Calculated properties

PbMgSnBr6 (P42nm) by r²SCAN+rVV10 => shortest Mg–Br bond length 2.68 Å, shortest Sn–Br bond length 2.94 Å, shortest Pb–Br bond length 3.00 Å